Computed values

crystal, symmetry, system, method, remark, mean electron effective mass [m_e], measured
Al2ScGa3N6, P31m, "+1% (0001) biaxial strain, out-of-plane dimension fixed", PBE, -, 0.23, -
alpha-quartz silica, -, ε_biax = +2.4% in the (0001) plane, r2SCAN+D4, -, 0.50, "SiO2 (amorphous): electron mass = 0.5 m_e (film, tunnelling effective mass, thermally grown thin oxide, Fowler-Nordheim tunnelling)"
Al3Ga2Sc2N7, Cm, -, PW91, doubtful, 0.56, -
ordered Mg0.5Zn0.5O, P3m1, ε_biax = +1.6% in the (0001) plane, PBE, -, 0.25, -
ordered Ga0.5Al0.5P0.25Sb0.75, P-4m2, -, PBE, -, 0.17, -
calcium chloride, -, "sheet, uniaxial ΔL/L0 = -1.5% along the in-plane direction orthogonal to a shortest lattice vector", LDA, doubtful, 0.90, -
CdPbCs2Cl6, P4/mmm, ε_biax = +0.5% in the (001) plane, WC, -, 0.37, -
ZrSiC2, R3m, -, LDA (VWN), -, 0.49, -
ordered PbGe0.5Si0.5O4, P-4m2, -, PBEsol, -, 0.22, -
SiGe2N4, P21/m, ε_biax = +2% in the (010) plane, PBEsol, -, 0.32, -
ordered Sn0.375Si0.625, P-43m, -, r2SCAN, -, 0.18, -
Sb2SSeI2, Pmn21, +1.8% shear strain between [100] and [001], PBE+D3(BJ), -, 0.33, -
alpha-Si3N4, P31c, -1.5% biaxial strain in the (0001) plane, GFN1-xTB (tight binding), -, 0.98, "Si3N4 (amorphous): electron mass = 0.5 m_e (film, approximate value)"
Si3GeN4SeO, P1, -, mBJ, -, 0.75, -
Zr2HfO6, C2, under uniaxial strain of -2.4% in the [100] direction, PBE, -, 0.64, -
ordered Sn0.5Si0.5O2, Pc, under uniaxial strain of +2% in the [010] direction, PBEsol, -, 0.59, -